With DFT (r2SCAN), we obtain for W4Ru in I4/m a ρλ along the c-axis of 6.061 10⁻¹⁶ Ω m².

Calculations on Hf₃S₅Se in Cm, No. 8 with TASK (remark: doubtful) yield a CBM effective mass of 0.63 mₑ.

Calculations on CGeSi₄ in P3m1, No. 156 with PET-OMAD-S (machine-learned potential) yield a cell volume per atom of 17 Å³/atom.

Calculations on hexagonal ZnSe (under biaxial strain of -4.5% in the (101̄0) plane) with DFT (PBEsol) yield a strain energy per atom of 34.66 meV atom⁻¹ and an avg. in-plane stress (+ = tension) of -5.467 GPa.